PBEsol gives LiNa3B2F10 (C2/m) (remark: doubtful: the cell and its end members may not have kept one structure) an energy of mixing from Li2BF5 and Na2BF5 in the I41/amd structure of -2.055 meV/atom.